| Formula | Space group | Theory | Result |
|---|---|---|---|
| Co6 Rh1 | C2/m, No. 12 | r2SCAN | density of electronic states g(E) within roughly 0.2 eV on either side of the Fermi level 0.773 states/eV per atom; DOS spin polarization near EF -60.70 %; highest spin moment of any atom 1.947 μB |
| Cd2 Hg4 S3 Se3 | P1, No. 1 | HSE06 | theoretical Eg (direct) 0.648 eV |